Simulation summary

Compound; Space group; Functional; Lowest ω_opt(Γ) (< 0 if imaginary) [cm-1]
PbMgNaCs; Ama2; PET-MAD-S 1.6 (machine-learned potential); 28.10
CuFeZr3; Fmmm; PET-OMat-S (machine-learned potential); 74.71